Computed values

C$_{16}$H$_{16}$CuN$_2$S$_4$ (P2$_1$/c) was studied in r2SCAN+rVV10 shifted to the HSE06 gap, where its n (λ = 589 nm, E at 32° to c) equals 1.76, its refractive index n$_b$ at 589 nm equals 2.00 and its n(589 nm) at 44° from the a axis equals 2.16.